Calculated properties

* BiLa2SbO4Te2 (Amm2, no. 38): DFT-r2SCAN electron effective mass 0.21 mₑ
* NiRh2YB (P2/m, no. 10), Ag_Ni, 1 of 6 replaced: optB88-vdW (remark: doubtful: it includes the strain energy of another functional's geometry) substitution energy E_sub 1.30 eV
* Ga5Zr3 (Cmcm, no. 63), Li_Ga (site 1 of 3), 1 of 20 replaced: DFT-PBEsol D(E) averaged from about 0.4 eV below to about 0.4 eV above EF 0.402 states/eV per atom
* CsThS2F (P21/m): SOGGA ΔHf -2.31 eV atom⁻¹
* Hf4Pd2AgAu5 (I4mm): MACE-MPA-0 (machine-learned potential) ΔHf -0.62 eV atom⁻¹
* Ru2TaHf3 (P4/mmm, no. 123), Na_Hf (13-fold site), 1 of 12 replaced: DFT-PBEsol D(E) averaged from about 0.4 eV below to about 0.4 eV above EF 0.634 states/eV per atom
* TiNiCu2 (P4/nmm): TM D(E) averaged from about 0.2 eV below to about 0.2 eV above EF 0.473 states/eV per atom
* AgSbS2(100) (Pnma, no. 62), 6.2-Å-thick slab: DFT-r2SCAN E_vac − E_CBM 5.12 eV
* Zn4PdSc (F-43m, no. 216), neutral V_Zn, 24-atom supercell, referenced to the pure elements: SG4 (remark: doubtful: it includes the strain energy of another functional's geometry) formation energy 0.23 eV
* InZr4Sc (Cmmm, no. 65): DFT-HSE06 (remark: doubtful: it includes the strain energy of another functional's geometry) ΔHf -0.18 eV atom⁻¹
* Ni2PdCoSi4 (Pm, no. 6): DFT-r2SCAN ΔHf -0.46 eV atom⁻¹
* Co3RhIr2 (P3m1, no. 156): MACE-MPA-0 (machine-learned potential) (remark: without LO-TO splitting) highest phonon wavenumber at q = 0 (without LO–TO splitting) 233 cm⁻¹
* MgCdTe2 (P1), Hg substituting for Cd (site 1 of 2), 1 in 8: DFT-r2SCAN substitution energy E_sub 0.79 eV
* Pt3AgGa2 (P4/mmm), (110) surface, 8.1 Å film: DFT-r2SCAN D(E) averaged from about 0.2 eV below to about 0.2 eV above EF 0.353 states/eV per atom
* Ru2LaSiAs (I4mm, no. 107), neutral V_Ru, cell size N_atoms = 25: DFT-HSE06 D(E) averaged from about 0.4 eV below to about 0.4 eV above EF 0.361 states/eV per atom
* ZnHg2Cd3Se6 (Pm, no. 6), Al_Hg (site 2 of 2), 1 of 4 replaced: DFT-r2SCAN unit-cell edge length a 7.402 Å, lattice parameter b 4.293 Å, unit-cell parameter c 10.49 Å, avg. dopant–NN distance (4 neighbors) 2.438 Å, change in cell volume per atom -0.642 %
* triclinic CaSi2O5, In_Si (site 5 of 5), 1 of 8 replaced: DD-r2SCANH (remark: doubtful) calculated widest gap in the density of states around EF 4.628 eV
* In3NiPd(11-20) (P-3m1, no. 164), 8.9-Å-thick slab: HISS work function φ 4.45 eV
* Sr2Sb (I4/mmm), Sn substituting for Sb, 1 in 10: DFT-r2SCAN net μ_spin per cell 1 μB, largest single-site spin moment (m_max) 0.072 μB
* GaCo3Fe2 (C2/m, no. 12): PBEsol+SOC magnetic moment 1.63 μ_B/atom
* Bi2CsF7, (100) thin film, roughly 7 angstroms thick, using the ordered phase's crystallographic axes, outermost fluorine atoms replaced by bromine: MS1 ionization potential 7.25 eV
* TiS2 (I41/amd): DFT-HSE06 calculated widest gap in the density of states around EF 0.217 eV, calculated HOMO-LUMO gap 0.217 eV [expt.: TiS2 (1T, P-3m1): band gap = 0.17 eV]
* HfGe2Si3N8 (C2/m), neutral Ge-on-Si antisite (4-fold site), 56-atom cell: DFT-PBEsol (remark: doubtful: the cell isn't fully relaxed) calculated widest gap in the density of states around EF 1.201 eV, calculated HOMO-LUMO gap 1.201 eV
* Ga6CuPd5(010) (Cmmm, no. 65), 13.0-Å-thick slab: r2SCAN+D3(BJ) work function φ 4.77 eV
* CoRu3Ni3 (Imm2): DFT-r2SCAN mass per unit volume 10.61 g/cc, mean nearest-neighbour (NN) spacing 2.491 Å, unit-cell edge length a 2.599 Å, lattice parameter b 3.615 Å, unit-cell parameter c 17.92 Å, mean bond length at the Ru site for 12-fold coordination 2.589 Å
* SnCuSb(11-20) (P3m1, no. 156), 6.1-Å-thick slab: DFT-PBEsol mean nearest-neighbour (NN) spacing 2.587 Å, slab thickness d between the centres of the outermost atoms 4.977 Å, smallest interatomic separation 2.472 Å
* BaSi2(10-11) (P6/mmm, no. 191), 11.6-Å-thick slab: DFT (LDA) work function φ 3.24 eV
* Pt6Y2Si (R-3m, no. 166): PET-OMAD-S (machine-learned potential) softest optical mode frequency at q = 0 (negative if unstable) 52.63 cm⁻¹
* Bi2AgPt (P-3m1, no. 164), Mg_Bi, 1 of 18 replaced: DFT-r2SCAN unit-cell edge length a 4.437 Å, unit-cell parameter c 5.704 Å, avg. dopant–NN distance (6 neighbors) 2.859 Å, change in cell volume per atom -1.014 %
* MnMg2I3Br3 (P1, no. 1): DD-RSH-CAM calculated electronic band gap 5.43 eV
* MnY2MgB (P4/mmm, no. 123): DFT-r2SCAN bulk elastic modulus 64 GPa
* CuPt5(010) (Cmmm, no. 65), 11.6-Å-thick slab: BEEF-vdW D(E) averaged from about 0.2 eV below to about 0.2 eV above EF 1.198 states/eV per atom